Calculated properties

tetragonal AlCaSi (#109), (100) facet, 4.2 Å thick
functional: PBEsol
remark: doubtful: the gap is so narrow that the bands may be crossed or inverted
calculated direct gap Eg,dir: 0.166 eV